Calculated properties

Within PBEsol + harmonic transition-state theory on rescaled r2SCAN geometries and vibrations, diffusion of interstitial fluorine in TiSi2 (space group Fddd) (with a the shortest axis and c the longest, in the fastest direction, along [100], under 1 bar each of HF and H2, as if the solution stayed dilute and no compound formed) (remark: not checked against measurements) is found to have a log10 permeability in atoms/(m·s) at 100 °C of -24.8, a log10 permeability in atoms/(m·s) at 400 °C of -5.9 and a log10 permeability in atoms/(m·s) at 800 °C of 3.1.

Diffusion of interstitial carbon in Co (space group Fm-3m) (ferromagnetic, under 1 bar each of CH4 and H2, as if the solution stayed dilute and no compound formed) was studied in PBEsol + harmonic transition-state theory on rescaled RPBE geometries and vibrations (remark: the same calculation in RPBE missed its lab check on diffusivities), where its log10 permeability in atoms/(m·s) at 100 °C equals -13.9 and its log10 permeability in atoms/(m·s) at 400 °C equals 5.0.

Within RPBE + harmonic transition-state theory on rescaled r2SCAN geometries and vibrations, Br migration by the interstitial mechanism in NiAl (space group Pm-3m) (under 1 bar each of HBr and H2, as if the solution stayed dilute and no compound formed) (remark: not checked against measurements; the small cell strains the interstitial, raising its energy; the small cell strains the saddle, raising its energy) is found to have a log10 permeability in atoms/(m·s) at 100 °C of -92.5, a log10 permeability in atoms/(m·s) at 400 °C of -43.7 and a log10 permeability in atoms/(m·s) at 800 °C of -21.0.

Within r2SCAN + harmonic transition-state theory, diffusion of interstitial chlorine in Ru (space group P6_3/mmc) (in the fastest direction, nearly isotropic, under 1 bar of Cl2, as if the solution stayed dilute and no compound formed) (remark: not checked against measurements; the small cell strains the interstitial, raising its energy; the small cell strains the saddle, raising its energy) is found to have a log10 permeability in atoms/(m·s) at 100 °C of -87.0, a log10 permeability in atoms/(m·s) at 400 °C of -40.5 and a log10 permeability in atoms/(m·s) at 800 °C of -18.8.

Within PBEsol + harmonic transition-state theory on rescaled r2SCAN geometries and vibrations, diffusion of interstitial nitrogen in Ru2Al3 (space group I4/mmm) (in the fastest direction, within the (001) plane, under 1 bar of N2, as if the solution stayed dilute and no compound formed) (remark: not checked against measurements; reaching this path from the most stable site may cost more) is found to have a log10 permeability in atoms/(m·s) at 100 °C of -2.3, a log10 permeability in atoms/(m·s) at 400 °C of 6.6 and a log10 permeability in atoms/(m·s) at 800 °C of 10.8.

Within r2SCAN + harmonic transition-state theory, O migration by the interstitial mechanism in RhAl (space group Pm-3m) (under 1 bar each of H2O and H2, as if the solution stayed dilute and no compound formed) (remark: not checked against measurements) is found to have a log10 permeability in atoms/(m·s) at 100 °C of -19.6, a log10 permeability in atoms/(m·s) at 400 °C of -1.6 and a log10 permeability in atoms/(m·s) at 800 °C of 6.8.

Diffusion of interstitial bromine in CuAl2 (space group I4/mcm) (in the fastest direction, along [001], under 1 bar each of HBr and H2, as if the solution stayed dilute and no compound formed) was studied in r2SCAN+rVV10 + harmonic transition-state theory on rescaled r2SCAN geometries and vibrations (remark: not checked against measurements; the small cell strains the interstitial, raising its energy; the small cell strains the saddle, raising its energy; the whole cell distorts at a saddle, so it may depend much on the cell's size; one saddle of the network is mostly a move of host atoms, with an assumed prefactor; one hop wasn't confirmed by a DFT saddle, so a barrier may be higher), where its log10 permeability in atoms/(m·s) at 100 °C equals -40.4, its log10 permeability in atoms/(m·s) at 400 °C equals -14.6 and its log10 permeability in atoms/(m·s) at 800 °C equals -2.6.

Within PBEsol + harmonic transition-state theory on rescaled r2SCAN geometries and vibrations, S migration by the interstitial mechanism in RuAl (space group Pm-3m) (under 1 bar of S2, as if the solution stayed dilute and no compound formed) (remark: not checked against measurements) is found to have a log10 permeability in atoms/(m·s) at 100 °C of -23.6, a log10 permeability in atoms/(m·s) at 400 °C of -5.1 and a log10 permeability in atoms/(m·s) at 800 °C of 3.5.

Diffusion of interstitial fluorine in TaSi2 (space group P6_222) (in the fastest direction, nearly isotropic, under 1 bar each of HF and H2, as if the solution stayed dilute and no compound formed) was studied in r2SCAN + harmonic transition-state theory (remark: not checked against measurements), where its log10 permeability in atoms/(m·s) at 100 °C equals -40.1, its log10 permeability in atoms/(m·s) at 400 °C equals -14.4 and its log10 permeability in atoms/(m·s) at 800 °C equals -2.3.

Within PBEsol + harmonic transition-state theory on rescaled r2SCAN geometries and vibrations, diffusion of interstitial nitrogen in Pt (space group Fm-3m) (under 1 bar of N2, as if the solution stayed dilute and no compound formed) (remark: the same calculation in r2SCAN missed its lab check on diffusivities; run without spin, though r2SCAN would give the crystal moments) is found to have a log10 permeability in atoms/(m·s) at 100 °C of -32.7, a log10 permeability in atoms/(m·s) at 400 °C of -10.0 and a log10 permeability in atoms/(m·s) at 800 °C of 0.6.

Within r2SCAN+rVV10 + harmonic transition-state theory on rescaled r2SCAN geometries and vibrations, diffusion of interstitial oxygen in AuAl2 (space group Fm-3m) (under 1 bar each of H2O and H2, as if the solution stayed dilute and no compound formed) (remark: not checked against measurements) is found to have a log10 permeability in atoms/(m·s) at 100 °C of 11.6, a log10 permeability in atoms/(m·s) at 400 °C of 15.6 and a log10 permeability in atoms/(m·s) at 800 °C of 17.6.

F migration by the interstitial mechanism in IrO2 (space group P42/mnm) (in the fastest direction, along [001], under 1 bar each of HF and H2, as if the solution stayed dilute and no compound formed) was studied in r2SCAN+rVV10 + harmonic transition-state theory on rescaled r2SCAN geometries and vibrations (remark: not checked against measurements), where its log10 permeability in atoms/(m·s) at 100 °C equals -47.1, its log10 permeability in atoms/(m·s) at 400 °C equals -18.1 and its log10 permeability in atoms/(m·s) at 800 °C equals -4.5.

Diffusion of interstitial oxygen in Ta2N (space group P-31m) (in the fastest direction, within the (001) plane, under 1 bar each of H2O and H2, as if the solution stayed dilute and no compound formed) was studied in RPBE + harmonic transition-state theory on rescaled r2SCAN geometries and vibrations (remark: not checked against measurements), where its log10 permeability in atoms/(m·s) at 100 °C equals -10.8, its log10 permeability in atoms/(m·s) at 400 °C equals 2.8 and its log10 permeability in atoms/(m·s) at 800 °C equals 9.3.

Diffusion of interstitial boron in TiSi (space group Pnma) (in the fastest direction, along [010], under 1 bar each of B2H6 and H2, as if the solution stayed dilute and no compound formed) was studied in r2SCAN+rVV10 + harmonic transition-state theory on rescaled r2SCAN geometries and vibrations (remark: not checked against measurements), where its log10 permeability in atoms/(m·s) at 100 °C equals -13.4 and its log10 permeability in atoms/(m·s) at 400 °C equals 4.7.

Within r2SCAN + harmonic transition-state theory, diffusion of interstitial boron in Al (space group Fm-3m) (under 1 bar each of B2H6 and H2, as if the solution stayed dilute and no compound formed) (remark: this method missed its lab check on diffusivities; beyond the dilute limit, so only a formal value) is found to have a log10 permeability in atoms/(m·s) at 800 °C of 16.8.

Diffusion of interstitial fluorine in Cu (space group Fm-3m) (under 1 bar of F2, as if the solution stayed dilute and no compound formed) was studied in r2SCAN + harmonic transition-state theory (remark: not checked against measurements), where its log10 permeability in atoms/(m·s) at 100 °C equals 12.5, its log10 permeability in atoms/(m·s) at 400 °C equals 15.1 and its log10 permeability in atoms/(m·s) at 800 °C equals 16.3.